DFT results

When an isolated He⁰–Rh⁰ atom pair (lowest electronic state found, relative to the separate atoms) is calculated with scalar-relativistic MP2 (remark: not checked against measurements), the E_int at R = 0.07 Å is 10564.6 eV, the E_int at R = 0.1 Å is 6143.6 eV, the E_int at R = 0.125 Å is 4238.6 eV, the E_int at R = 0.15 Å is 3069.4 eV, the E_int at R = 0.2 Å is 1798.8 eV and the E_int at R = 0.25 Å is 1168.7 eV. When gaseous BCl2(NH3) (name: amminedichloroboron) is calculated with ωB97M-V//ωB97X-D3(BJ), the ΔE for cation relaxation from the neutral equilibrium structure is -1.26 eV. When an O atom (bonded to 3 In; 2.98 Å from the defect) at an O vacancy (charge 0; the missing O was bonded to 1 In and 3 Zn; nearest metals Zn at 1.5 Å, Zn at 1.7 Å, Zn at 1.7 Å, Zn at 2.7 Å and In at 3.0 Å) in amorphous In-Zn oxide (In:Zn = 1:1) is calculated with DFT-r2SCAN (remark: not checked against measurements; a learned potential made the glass; it may ionize in a larger cell; includes a lasting rearrangement of the glass; with the core hole its sign may differ), the ΔEB(O 1s, initial state) with respect to the pristine-film O average is -0.03 eV and the initial-state O 1s core-level binding energy shift relative to the same atom in the defect-free structure is -0.17 eV. When the reaction C2H7ClNSi* + H* → C2H8ClNSi at a full inhibitor layer of dichlorodimethylsilane (bound by SiMe2Cl2 + H* → SiC2H6Cl* + HCl; 2.6 per nm²) on amorphous Si3N4 with 4.3 NH2 and 4.3 NH per nm² (1.16 nm² cell) is calculated with transition-state theory on rev-vdW-DF2//r2SCAN+rVV10 (remark: r2SCAN+rVV10 missed its lab check on layers' densities and losses; its edge-sharing tetrahedra may be unusually reactive; one patch of a glass that a learned potential made; the adsorbed product is no minimum; the loss may only thin the layer; the products lie above the transition state; the slab has a lower form), the log10 of net reaction events per site per second at 150 °C, disregarding competing reactions is -17.4, the log10 of net reaction events per site per second at 250 °C, disregarding competing reactions is -10.4, the log10 of net reaction events per site per second at 350 °C, disregarding competing reactions is -5.7 and the log10 of net reaction events per site per second at 450 °C, disregarding competing reactions is -2.4. When interstitial N at the coincidence interface of RuAl(110) with Ta-terminated WC-type TaN(0001) (one solute atom per 1.51 nm², matched at 6:10 surface cells, rotated by 24.7°, TaN strained by 1.6% and -0.5%) is calculated with DFT-r2SCAN (remark: this method missed its lab check; an idealized interface, with no sites tried inside the TaN; its electronic state is unsure; the host has moments that may be an artifact; the conductor would break within itself first), the Rice-Wang embrittlement energy per solute atom, signed negative for embrittlers and positive for cohesion enhancers, solute ending up on the TaN fracture surface is -1.81 eV and the W_sep(segregated) − W_sep(clean) per unit area, solute on the TaN fracture surface is -0.19 J/m^2. When the cleavage of the B–O bond in the borosilicate glass model cluster B(OH)F–OSi(OH)3 by aqueous HF in the presence of H3O⁺ (3 further explicit waters, etchant at 1 mol/L, its parts already together, associative path) is calculated with LC-ωPBE-D3(BJ)/SMD//B3LYP-D4 (remark: this method missed its lab check; the change with temperature is unreliable; rough, as its top isn't a saddle), the log₁₀(k_TST/s⁻¹) per bond (80 °C, [preassociated etchant] = 1 M) is 5.3. When the gas-phase dissociation ScH(vinyl)2 → ScH(vinyl) + C2H3 is calculated with B2GP-PLYP-D3(BJ)//ωB97X-D3(BJ) (remark: not checked against measurements), the energy required to break the bond at T = 0 K is 3.61 eV. When Mn_Si in c-silicon (charge -2, spin 5/2, about Td symmetry, nucleus: Si with 4 Si at 2.33 to 2.36 Å, 3.87 Å from the atom with the most spin, mean of 12 alike) is calculated with r2SCAN on HSE06 geometries (remark: rough, as it's sensitive to the k-mesh; the isotropic part lacks core polarization), the ²⁹Si isotropic hyperfine coupling constant is -5.38 MHz and the anisotropic ²⁹Si hyperfine constant b (A∥ = a + 2b) is -0.42 MHz.